compound & space group & functional & result \\
\hline
CaMgBi & No. 139 & r²SCAN & lowest optical phonon at the zone centre (negative if imaginary) 54.92 cm⁻¹ \\
Ti3RuAl2 & P4/mmm & HSE06 & density of states within about 0.4 eV of the Fermi level 0.510 states/eV per atom; highest zone-centre vibration of the computed cell 342.9 cm⁻¹ \\